Computed values

## InAlS₃ (P6₃/mmc)
PBEsol results
CBM effective mass: 0.13 m_e

## In₂GaPAs₂ (Immm), P = 1 GPa
PBEsol results
a: 3.839 Å
lattice parameter b: 5.501 Å
cell length c: 11.58 Å
density: 6.522 g/cm3
mean nearest-neighbour distance: 2.659 Å
shortest center-to-vertex distance in the In coordination polyhedron: 2.681 Å